First-principles data

We ran LAK on r2SCAN geometries on an In atom (neighbours O at 2.07, 2.16, 2.16, 2.25 and 2.25 Å; nearest metal Ga at 2.97 Å; 2.15 Å from the defect) at an O vacancy (charge +1; the missing O was bonded to 3 In; nearest metals In at 1.8 Å, In at 2.0 Å, In at 2.2 Å, Zn at 3.2 Å and Zn at 3.4 Å) in amorphous InGaZnO4 of low density (4.75 g/cm³) (remark: a learned potential made the glass; this form is never the stable one in HSE06) and found that its s-projected atomic spin population (PAW sphere) is 0.003 electrons, its atomic p spin population (PAW sphere) is 0.002 electrons and its l = 2 spin population in the atom's PAW augmentation sphere is 0.005 electrons.